Task: estimate the DFT-r2SCAN result for Ir substituting for Co in ScHfRuCo [F-43m] (1 in 8) (remark: doubtful: the cells may be in different spin or electronic states, so their differences needn't come from the stated change).
Answer: ΔE_sub -2.61 eV